Computed values

amorphous indium gallium zinc oxide with an atomic ratio of In:Ga:Zn = 1:2:1, In atom (bonded to 6 O; 3.72 Å from the defect) at interstitial H (charge -1; as H on metal; nearest metals Zn at 1.7 Å, Ga at 1.9 Å, Ga at 2.5 Å, Ga at 2.8 Å and Zn at 3.1 Å)
functional: r²SCAN
remark: not checked against measurements; a learned potential made the glass; usually not the lowest form at this charge; includes a lasting rearrangement of the glass; without the cell's charged background, about 0.2 eV higher per unit of positive charge; with the core hole its sign may differ
initial-state In 1s core-level binding energy shift relative to the In average in the defect-free film: -0.04 eV
In 1s binding energy shift in the initial-state approximation, relative to the same atom without the defect: 0.02 eV